Simulation summary

Compound & Case & Functional & Remark & ¹⁷O quadrupole coupling constant (C_Q) [MHz] \\
\hline
amorphous InGaZnO$_{4}$ quenched at 270 K/ps & O atom (bonded to 2 In, 1 Ga and 1 Zn; 3.45 Å from the defect) at an O vacancy (charge 0; the missing O was bonded to 2 In, 1 Ga and 1 Zn; nearest metals Ga at 1.6 Å, In at 1.9 Å, Zn at 2.0 Å, In at 2.3 Å and In at 3.6 Å) & HSE06 on r2SCAN geometries & such values missed their lab check; a learned potential made the glass & -0.87 \\